Q: What does optB88-vdW//rev-vdW-DF2 give for the reaction Al(acac)Cl2* → Al(acac)Cl* + Cl* on Al-terminated NiAl(100) (acac: acetylacetonate) (remark: this method puts whole depositions too far uphill; an adsorbate has partly split)?
A: The reaction energy (each species adsorbed separately) is -0.27 eV.

Task: estimate the r²SCAN+rVV10//rev-vdW-DF2 result for the bond scission of adsorbed Al(CH$_{3}$)$_{2}$Cl that gives Al(CH$_{3}$)Cl* and CH$_{3}$* on the Al-terminated (10-11) surface of Ni$_{2}$Al$_{3}$ (remark: this method puts whole depositions too far uphill).
Answer: reaction energy (each species adsorbed separately) -0.20 eV

Task: estimate the r²SCAN+rVV10 result for the etch step (*N)3SiF + HCl(g) → (*N)2SiClF + *NH (HCl breaking the Si-N back bond) on β-Si$_{3}$N$_{4}$(10-10) (NH$_{2}$: 4.5 nm⁻², NH: 4.5 nm⁻²) (in-plane cell area of 1.32 nm²) (remark: not checked against measurements).
Answer: reaction energy (from the separated reactants to the product) 0.45 eV and reaction energy (from the separated reactants to the product, at the best site found) 0.23 eV

Task: estimate the r²SCAN+rVV10 result for the etch step *RuO + *F → RuOF(g) (the Ru is an adatom, and takes F from the terrace) on Ru(10-10) with a terrace F density of 1.1 per nm² (cell area 0.92 nm²) (remark: not checked against measurements; its electronic state is in doubt; r2SCAN+rVV10's magnetism here may be an artefact; the product is barely a minimum).
Answer: reaction energy (to the adsorbed products, before desorption) 0.34 eV

Q: What does RPBE//r²SCAN+rVV10 give for the etch step (*Si)SiF3 + Br(g) → *Si• + SiBrF3(g) (Br• breaking the last Si-Si back bond; once the site has reacted with 2 F2) on (2×1)-reconstructed Si(100) carrying one F on every dimer atom (cell area 1.18 nm²) (remark: not checked against measurements; its electronic state is in doubt; without the halogen atom's spin-orbit coupling)?
A: The reaction energy (from the separated reactants to the adsorbed products, before desorption) is -2.17 eV.

Q: What does HSE06-D3(BJ)//r²SCAN+rVV10 give for the ligand transfer F* + SiCl4 → Cl* + SiFCl3, which hands Cl to a top Al atom (originally bonded to 3 O and 3 F; already with 2 Cl in place of as many F) on fluorinated α-Al2O3(0001), with 15.3 F per nm² (1.37 nm² cell) (remark: not checked against measurements; a surface atom is also pulled from its site; the product has a lower form)?
A: The reaction energy (from the separated reactants to the separated products) is 2.05 eV and the desorption energy of the gaseous product is 0.80 eV.

Q: What does RPBE//rev-vdW-DF2 give for the reaction CH3N(CH2)CH2* → CH2N(CH2)CH2* + H* on Pt(111) (remark: not checked against measurements)?
A: The reaction energy (each species adsorbed separately) is -0.20 eV.

Task: estimate the r²SCAN on r²SCAN+rVV10 geometries result for the reaction Si-O + HCl → Si-Cl + H-O of one molecule with one Si-O bond in BSG (Si$_{30}$B$_{8}$O$_{72}$, B:Si = 4:15) (at one 1.63 Å bond selected for low product energy, attacked Si coordinated by 4 O, leaving O by 1 B and 1 Si, Si–O–B angle 137°) (remark: the same calculation in r2SCAN+rVV10 missed its lab check on reaction energies; the glass is a bond-switching model).
Answer: reaction energy (from the free gas and the empty glass, negative if favourable) -0.10 eV

Q: What does r²SCAN+rVV10 give for the reaction Si-Si + CH3OH → Si-OCH3 + H-Si of one molecule with one Si-Si bond in amorphous Si:H at 10 at.% H concentration (cell composition H$_{12}$Si$_{108}$) (cleaving one typical 2.38 Å bond, attacked Si 4-fold and leaving Si 4-fold coordinated by Si, angles to the bond at the leaving atom 96°, 110° and 131°) (remark: this method missed its lab check on reaction energies; a learned potential made the glass; some cells of the glass have a lower form; the search may have missed a lower form)?
A: The reaction energy (from the free gas and the empty glass, negative if favourable) is 1.86 eV.

Task: estimate the rev-vdW-DF2 on r²SCAN+rVV10 geometries result for the reaction Si-C + CH3OH → Si-OCH3 + H-C of one molecule with one Si-C bond in amorphous Si$_{40}$C$_{44}$H$_{60}$ (SiC:H, [H] = 42 at.%) (attack at Si in 4-fold C coordination, breaking a typical 1.89 Å bond to C, which has 2 H and 2 Si nearest neighbors and bond angles of 105°, 107° and 115° with that bond) (remark: the same calculation in r2SCAN+rVV10 missed its lab check on reaction energies; the glass is a bond-switching model; other bonds change too).
Answer: reaction energy (from the free gas and the empty glass, negative if favourable) 1.35 eV

Task: estimate the RPBE//rev-vdW-DF2 result for the NiCl$_{2}$* → NiCl* + Cl* reaction on Ni-precovered (22.9 Ni/nm²), Ni-terminated δ-Ni$_{2}$Si(100) with axes b < a < c (A = 1.05 nm²) (remark: this method puts whole depositions too far uphill; a bond is so stretched that an adsorbate may be little more than its pieces; an adsorbed state may be short-lived; it may split as it lands).
Answer: reaction energy (each species adsorbed separately) -0.30 eV

Q: What does r²SCAN on r²SCAN+rVV10 geometries give for the reaction Si-O + NH3 → Si-NH2 + H-O of one molecule with one Si-O bond in amorphous ZrSiO4 (at one 1.68 Å bond picked for a low product, with the attacked Si bonded to 4 O, and the leaving O to 1 Si and 2 Zr at angles of 101° and 129° to the bond) (remark: the same calculation in r2SCAN+rVV10 missed its lab check on reaction energies; a learned potential made the glass; other bonds change too; the search is unsure in glasses with a metal)?
A: The reaction energy (from the free gas and the empty glass, negative if favourable) is -0.76 eV.

Q: What does rev-vdW-DF2 give for SiH$_{2}$Br$_{2}$_ads → SiHBr$_{2}$_ads + H_ads on silicon-terminated Mo$_{5}$Si$_{3}$(110) (remark: not checked against measurements)?
A: The reaction energy (each species adsorbed separately) is -0.80 eV.

Task: estimate the RPBE//rev-vdW-DF2 result for the decomposition of CH$_{2}$CHCHC* into CHCHCHC* and H* over Ni/Si-terminated NiSi(010) (lattice constants ordered b < a < c) (remark: not checked against measurements; the surface itself rearranges).
Answer: reaction energy (each species adsorbed separately) 0.04 eV

Q: What does RPBE//rev-vdW-DF2 give for breakdown of SiBr$_{2}$(CH$_{3}$)$_{2}$ already adsorbed on tungsten (110) into SiBr$_{2}$CH$_{3}$* and CH$_{3}$* (remark: not checked against measurements)?
A: The reaction energy (each species adsorbed separately) is -1.23 eV.

Task: estimate the r²SCAN+rVV10//rev-vdW-DF2 result for the reaction Al(N(CH3)2)2(CH3)* → Al(N(CH3)2)(CH3)* + N(CH3)2* on Al-terminated D023-ZrAl3(110) (remark: this method puts whole depositions too far uphill).
Answer: reaction energy (each species adsorbed separately) -0.34 eV

Q: What does RPBE//r²SCAN+rVV10 give for the ligand transfer Cl* + H(Me2amd) → Me2amd* + HCl (Me2amd = N,N'-dimethylacetamidinate), which hands Me2amd to a top Co atom (originally bonded to 5 Cl) on (10-14) CoCl$_{2}$ surface (cell area 1.49 nm²) (remark: not checked against measurements; the product has a lower form)?
A: The reaction energy (from the separated reactants to the separated products) is 1.04 eV and the desorption energy of the gaseous product is -0.25 eV.

Task: estimate the PBE0-D3(BJ) on r²SCAN+rVV10 geometries result for the reaction P=O + HCl → P(Cl)-OH of one molecule with one P=O bond in PSG with a cation fraction P/(P + Si) of 1/9 (model Si$_{32}$P$_{4}$O$_{74}$) (for one 1.45 Å P=O bond chosen for a low-energy transition state, attacked P bonded to 4 O, double-bonded O to 1 P) (remark: the same calculation in r2SCAN+rVV10 missed its lab check on reaction energies; the glass is a bond-switching model).
Answer: reaction energy (from the free gas and the empty glass, negative if favourable) 0.72 eV

Task: estimate the optB88-vdW//rev-vdW-DF2 result for HCOOH* → HCOO* + H* on acac-precovered Rh(111) (1.3 acac/nm²) (1.57 nm² cell, acac: acetylacetonate) (remark: not checked against measurements).
Answer: reaction energy (each species adsorbed separately) -0.64 eV

Q: What does r²SCAN+rVV10//rev-vdW-DF2 give for the reaction Al(dmap)(CH3)* → Al(dmap)* + CH3* on Al/Cu-terminated θ-CuAl2(101) (dmap: 1-dimethylamino-2-propoxide) (remark: this method puts whole depositions too far uphill)?
A: The reaction energy (each species adsorbed separately) is 0.13 eV.

Q: What does r²SCAN+rVV10//rev-vdW-DF2 give for the Al(CH$_{3}$)$_{3}$* → Al(CH$_{3}$)$_{2}$* + CH$_{3}$* step on Al-terminated RuAl(100) already holding 6.5 CH$_{3}$* per nm² (A = 1.07 nm²) (remark: this method puts whole depositions too far uphill; the layer rearranges into a higher form than its reference, and a lower one may exist; an adsorbed state may be short-lived)?
A: The reaction energy (each species adsorbed separately) is 0.51 eV.

Task: estimate the rev-vdW-DF2 result for CH$_{3}$F* dissociation to CH$_{3}$* and F* on Mo/Si-terminated t-MoSi$_{2}$(110) (remark: not checked against measurements).
Answer: reaction energy (each species adsorbed separately) -1.35 eV

Task: estimate the r²SCAN+rVV10//rev-vdW-DF2 result for the reaction Al(Me-amd)Cl* → Al(Me-amd)* + Cl* on Al/Cu-terminated η2-CuAl(001) (axes b < c < a) (Me-amd: N,N'-dimethylacetamidinate) (remark: this method puts whole depositions too far uphill).
Answer: reaction energy (each species adsorbed separately) 0.95 eV

Q: What does RPBE//rev-vdW-DF2 give for Hf(HCl)NCl* formation from Hf(NH)Cl$_{2}$* on Hf/N-terminated HfN(100) (remark: this method puts whole depositions too far uphill)?
A: The reaction energy (each species adsorbed separately) is 2.67 eV.